Simulation summary

SnCdSSe (Pmm2) by DFT-PBE => density 4.422 g/cm³, mean distance to the nearest neighbour 2.679 Å, lattice constant a 4.344 Å, lattice constant b 4.598 Å, lattice constant c 6.434 Å, mean distance from the Sn site to its 4 nearest neighbours 2.864 Å
Al2Ni (Immm) by DFT-PBE => density 4.613 g/cm³, mean distance to the nearest neighbour 2.552 Å, lattice constant a 3.107 Å, lattice constant b 3.263 Å, lattice constant c 7.999 Å, mean distance from the Ni site to its 12 nearest neighbours 2.697 Å
cobalt monogermanide (CoGe) (Pm-3m) by DFT-PBEsol => density 9.120 g/cm³, mean distance to the nearest neighbour 2.496 Å, lattice constant a 2.883 Å, mean distance from the Ge site to its 8 nearest neighbours 2.496 Å [experiment: CoGe (Ni3Sn4 type, C2/m): density = 8.24 g/cm³ (pycnometric)]
CrVN2 (I4mm) by DFT-PBEsol => density 5.433 g/cm³, mean distance to the nearest neighbour 1.919 Å, lattice constant a 2.664 Å, lattice constant c 11.28 Å, mean distance from the V site to its 5 nearest neighbours 1.992 Å
HfMoO4 (P2_1/c) by DFT-PBEsol => density 7.927 g/cm³, mean distance to the nearest neighbour 2.019 Å, lattice constant a 5.690 Å, lattice constant b 4.773 Å, lattice constant c 5.690 Å, β of the conventional cell 113.4 °
cadmium monoxide (CdO) (Fm-3m) by DFT-PBEsol => density 8.200 g/cm³, mean distance to the nearest neighbour 2.351 Å, lattice constant a 4.703 Å, mean distance from the Cd site to its 6 nearest neighbours 2.351 Å [experiment: density = 8.2 g/cm³ (rock-salt), a = 4.695 Å (cubic)]
B8 aluminium arsenide by DFT-PBEsol => density 4.681 g/cm³, mean distance to the nearest neighbour 2.625 Å, lattice constant a 3.744 Å, lattice constant c 5.955 Å, shortest distance from Al to another atom 2.625 Å [experiment: AlAs (zincblende, F-43m): density = 3.7 g/cm³ (298 K)]
hexagonal trisodium antimonide (P6_3/mmc) by DFT-PBE => density 2.662 g/cm³, mean distance to the nearest neighbour 3.136 Å, lattice constant a 5.367 Å, lattice constant c 9.540 Å, mean distance from the Sb site to its 11 nearest neighbours 3.323 Å [experiment: density = 2.67 g/cm³ (Na3As type), a = 5.36, c = 9.5 Å (α, hexagonal)]